Computed values

[DFT (PBEsol)] Mg₂Zn₂Cd₂SSe₅ (space group P3m1, trigonal): average electron effective mass = 0.12 m_e
[DFT (PBE)] Y₃InGa₃AlN₈ (space group Pm, monoclinic): average electron effective mass = 0.22 m_e
[PBE+D3(BJ)] Sn₃PbI₈ (space group P3̄m1, trigonal): average electron effective mass = 0.31 m_e
[DFT (PBE)] Al₂GaNb₃N₈ (space group Pm, monoclinic): average electron effective mass = 1.06 m_e
[PBE+D3(BJ)] In2SeS (space group P3m1), sheet, 1 layer: average electron effective mass = 0.22 m_e
[DFT (PBE)] Al₄In₂P₃As₃ (space group Cm, monoclinic): average electron effective mass = 0.11 m_e
[DFT (PBE)] Mg₆AsP₃ (space group R3̄m, rhombohedral): average electron effective mass = 0.30 m_e
[rVV10] α-germanium(II) selenide, ultrathin sheet, 3L: average electron effective mass = 0.17 m_e
[rev-vdW-DF2] orthorhombic germanium(II) sulfide (space group Pnma, orthorhombic): average electron effective mass = 0.26 m_e
[PBE+D3] AlIn5P6 (space group P31m): average electron effective mass = 0.08 m_e
[DFT (PBE)] BaSr₂Sn₃O₉ (space group P3̄m1, trigonal): average electron effective mass = 0.16 m_e
[DFT-LDA] Zr₃Si₃N₈ (space group Pm, monoclinic) (remark: doubtful): average electron effective mass = 1.00 m_e
[DFT-LDA] BiSbO2Br2 (space group Imma): average electron effective mass = 0.46 m_e
[r2SCAN meta-GGA] K₃Mg₂CdF₉ (space group P3̄m1, trigonal): average electron effective mass = 0.63 m_e
[DFT (PBEsol)] MgZnSi₂O₆ (space group R3, rhombohedral): average electron effective mass = 0.38 m_e
[DFT (PBE)] HfGe₂N₄ (space group Fd3̄m, cubic): average electron effective mass = 0.68 m_e
[PBE+D3(BJ)] Mo₂S₃Se (space group C2/m, monoclinic), ultrathin sheet, 2L (remark: doubtful): average electron effective mass = 0.64 m_e
[DFT (PBEsol)] HfTi₂SiO₈ (space group Pm, monoclinic): average electron effective mass = 1.06 m_e
[DFT-LDA] HfSSe (space group C2/m, monoclinic), ultrathin sheet, 1L: average electron effective mass = 0.33 m_e
[DFT-LDA] Sn₄S₅Se₃ (space group Pm, monoclinic) (remark: doubtful): average electron effective mass = 0.31 m_e
[RPBE] Mg₂WMoO₈ (space group C2, monoclinic) (remark: doubtful): average electron effective mass = 6.27 m_e
[DFT (PBEsol)] Mg₂TiGeO₆ (space group R3, rhombohedral): average electron effective mass = 1.35 m_e
[PBE+D3(BJ)] Cs2Pb2BrCl5 (space group I4/mmm): average electron effective mass = 0.25 m_e
[DFT-LDA] ScBiSb₂Te₆ (space group Pm, monoclinic), ultrathin sheet, 1L (remark: doubtful): average electron effective mass = 0.26 m_e